Simulation summary

When cadmium silicon phosphide (P-4m2) is calculated with BLYP, the ΔHf is -0.16 eV/atom. In the lab, CdSiP2 (I-42d) shows a formation enthalpy of -0.2819 eV/atom.
When PbRuO3 (P6_3/mmc) is calculated with SevenNet-l3i5 (machine-learned potential), the ΔHf is -0.92 eV/atom.
When BaSb (P63/mmc) is calculated with vdW-DF-C09, the ΔHf is -1.07 eV/atom.
We ran PBEsol on PtAgRu6 (P4/mmm) and found that its ΔHf is 0.33 eV/atom.
We ran r2SCAN-L on CaYPd5AsP (P4mm) (remark: doubtful: it includes the strain energy of another functional's geometry) and found that its ΔHf is -0.77 eV/atom.
When TaPtSe4 (P-3m1) is calculated with rev-vdW-DF2, the ΔHf is -0.55 eV/atom.
When Co4In3Ni3 (P3m1) is calculated with HSE06 (remark: doubtful: it relaxed to a cell whose proportions differ from the given one's by over 8%), the ΔHf is 0.16 eV/atom.
When NbZrW2C4 (P2/m) is calculated with OFR2 (remark: doubtful: it includes the strain energy of another functional's geometry), the ΔHf is -0.40 eV/atom.